Computed values

compound; symmetry; method; average volume per atom [Å³/atom]
La4BiO4Br; Cmmm; r2SCAN+rVV10; 22.2